crystal, system, theory, remark, "log10 γ (reaction probability per gas-phase collision with the surface, no blocking by the layer, 300 °C)"
CH3CH2OH* → CH2CH2OH* + H* on Rh(111) with 1.3 hfac ligands per nm² preadsorbed, "1.57 nm² cell, hfac: hexafluoroacetylacetonate", harmonic transition-state theory on RPBE//rev-vdW-DF2, any barrier to entering the layer is left out, -10.6